Calculated properties

| Formula | Symmetry | Case | Functional | Remark | Result |
|---|---|---|---|---|---|
| the reaction Rh(CH3C(O)CHC(CH2)O)(C2H4)2* → Rh(C2H4)2* + CH3C(O)CHC(CH2)O* on Rh(100) | - | - | harmonic transition-state theory on optB88-vdW//rev-vdW-DF2 | the same calculation in rev-vdW-DF2 missed its lab check on barriers; the barrier may be too low, as DFT didn't follow the whole path; the saddle is mainly another motion than the bond's breaking | log10 of the forward rate constant in s⁻¹ (200 °C) 6.7; log10 of the forward rate constant in s⁻¹ (300 °C) 7.7; log10 of the forward rate constant in s⁻¹ (400 °C) 8.4; log10 of the backward rate constant in s⁻¹ (300 °C, per site at unit coverages) 3.4 |
| clean monoclinic HfO2(001) substrate after WCl5 adsorption | - | associative (non-dissociative) adsorption at 0.95 nm⁻² | r2SCAN+rVV10 | the surface is metastable, as it has a lower form; at best metastable, as a reacted form is lower in r2SCAN+rVV10 | deformation energy of the surface 2.13 eV; deformation energy of the adsorbate 1.37 eV; interaction energy of the deformed adsorbate and surface -7.42 eV; nonlocal dispersion term of the adsorption energy -0.80 eV; zero-point energy change on adsorption 0.04 eV; highest harmonic wavenumber of the adsorbate 393 cm-1 |
| cubic Y2O3 | Ia-3 | F on O's site next to F on O's site, charge +1, spin 1/2, about C1 symmetry, nucleus: Y with 6 O at 2.28 to 2.33 Å, 3.89 Å from the atom with the most spin | hybrid DFT (HSE06) | hardly checked against measurements for such a metal; this charge is never the stable one; the orbital term is left out, and may be large; the isotropic part lacks core polarization | principal ⁸⁹Y hyperfine value (smallest in size) -17.8 MHz; principal ⁸⁹Y hyperfine value (middle in size) -17.9 MHz; principal ⁸⁹Y hyperfine value (largest in size) -21.2 MHz |
| the reaction Ti(N(CH3)2)3(Cp)* → Ti(N(CH3)2)2(Cp)* + N(CH3)2* on Si-terminated C54-TiSi2(111) precovered with 8.8 Si per nm² | - | 1.82 nm² cell | harmonic transition-state theory on rev-vdW-DF2 | this method missed its lab check on clean surfaces' barriers; the surface itself rearranges; the search may have missed a lower arrangement of the layer; may be too fast, as any rise to the separated fragments isn't counted | log10 of the forward rate constant in s⁻¹ (200 °C) 6.7; log10 of the forward rate constant in s⁻¹ (300 °C) 7.8; log10 of the forward rate constant in s⁻¹ (400 °C) 8.5; log10 of the reaction probability per collision from the gas (300 °C) -0.8 |
| non-crystalline Ga-Zn oxide of metal composition Ga:Zn = 2:1 | - | Ga atom (bonded to 4 O at 1.88 to 1.94 Å), pristine, quenched model 3 | r2SCAN with semicore states | such values missed their lab check; a learned potential made the glass | quadrupole coupling C_Q of ⁷¹Ga 22.9 MHz |
| amorphous SiO2 surface with 4.1 OH groups per nm² | - | band of the symmetric Ru-C stretch of CH bonded to two C and Ru (mixed with the Ru-O stretch of OH bonded to Ru and Si; one mode per cell) at the reacting site before the step O-H* + O-Ru(C5H5)* → (O)2Ru* + CpH (earlier: RuCp2 binds at O-H and loses Cp as CpH), lateral cell size 1.5 nm² | DFT-PBEsol | not checked against measurements; one small patch, and a learned potential made the glass; less sure, as it couples to atoms that were held | infrared intensity (per cell, field normal to the surface) 1.3 km/mol |
| tantalum(III) nitride | P-62m, No. 189 | ε-phase structure | DFT (r2SCAN) | - | Bader charge of Ta (on the site beside 6 N) 1.89 e; Bader charge of N (on the site beside 5 Ta) -1.69 e; Bader charge of Ta (on the site beside 3 N) 1.28 e |
| HCOOH* → HCOO* + H* on Mo(110) precovered with 10.7 CO/nm² | - | simulation cell of 1.12 nm² in the surface plane | r2SCAN+rVV10//rev-vdW-DF2 | the same calculation in rev-vdW-DF2 missed its lab check on clean surfaces' barriers | activation barrier from the adsorbed reactant 0.86 eV; reverse activation barrier from the separately adsorbed products 1.84 eV; energy of the transition state less that on the clean surface, both relative to the gas 1.18 eV |
| reaction AlH2(EtCp)* → AlH2* + (EtCp)* on Al-terminated Ni2Al3(10-11) | - | - | RPBE//rev-vdW-DF2 | an adsorbate's ring lies on the surface, and has nearly left its metal; the top lies below the separated reactants or products | activation barrier from the adsorbed reactant -0.10 eV |
| gas-phase oxidative addition of Si2H6 to Mo(CH2CHCHCH2)2 to form Mo(CH2CHCHCH2)2(SiH3)2 | - | - | PBE0-D3(BJ)//ωB97X-D3(BJ) | the same calculation in ωB97M-V missed its lab check on activation energies | activation enthalpy at 298 K (from separated reactants, triplet path) 13.6 kJ/mol |
| amorphous 4:1:1 indium-gallium-zinc oxide | - | In atom (bonded to 6 O; 3.79 Å from the defect) at interstitial H (charge -1; as H on metal; nearest metals Zn at 1.6 Å, In at 1.9 Å, Ga at 2.8 Å, In at 2.9 Å and Ga at 3.0 Å) | HSE06 on r2SCAN geometries | such values missed their lab check, which had only other elements; a learned potential made the glass; usually not the lowest form at this charge; includes a lasting rearrangement of the glass | quadrupole coupling C_Q of ¹¹⁵In -234 MHz |
| Co(tmeda)Cl2* + SiH3* → Co(tmeda)Cl* + SiH3Cl* on the Si-terminated CoSi2(111) surface | - | tmeda: tetramethylethylenediamine | optB88-vdW//rev-vdW-DF2 | the same calculation in rev-vdW-DF2 missed its lab check; only an estimate, as no saddle converged | activation barrier from the separately adsorbed reactants 0.38 eV |
| a-SiO2 with one OH per six Si and one extra Ni atom | - | in the 0 charge state, mean over the most stable site of each cell | DFT (r2SCAN) | not checked against measurements; the glass is a bond-switching model; the glass settled further in some cells | solution energy (against bulk Ni) 2.20 eV; solution energy (against a free Ni atom) -2.39 eV |
| antipolar orthorhombic (Pbca) ZrO2 with Mg on 6.25% of the cation sites and compensating vacancies on 3.12% of the O sites | - | clamped to the polar phase's (111) plane at +2% biaxial strain, in its own lowest orientation, one quasi-random Zr30Mg2O62 cell | DFT-PBEsol | not checked against measurements | energy relative to the monoclinic film 15.9 meV per formula unit |
| Si(100)-(2×1), with one H on each dimer atom | - | band of the Mo-O stretch of O bonded to Mo (one mode per cell) at the reacting site after the step Si-H* + MoOCl4 → Si-MoOCl3* + HCl, 1.2 nm² cell | rev-vdW-DF2 | the product may have lower forms | mean length of the stretching bonds 1.680 Å |
| bare zinc-blende ZnS(110) | - | C atom (bonded to H and 2 C) of intact adsorbed acetylacetone (enol), surface concentration Γ = 0.82 nm⁻² | r2SCAN+rVV10 | - | bond length C-H 1.08 Å; shortest bond length C-C 1.38 Å; longest bond length C-C 1.42 Å; height above the adsorbate-free surface's top heavy atom 3.2 Å |